Simulation summary

Formula; Space group; System; Theory; Lattice parameter a [Å]; Cell length c [Å]; ρ_calc [g/cm3]; Mean nearest-neighbor separation [Å]; Minimum distance from O to its nearest neighbors [Å]; Longest O–neighbour distance in the first coordination sphere [Å]; experimental value
vanadia; I4/mmm, No. 139; at 10 GPa; r2SCAN meta-GGA; 4.906; 8.296; 3.025; 1.744; 1.705; 1.774; V2O5 (rhombic, Pmmn) at ambient pressure: density = 3.357 g/cm³ (291 K)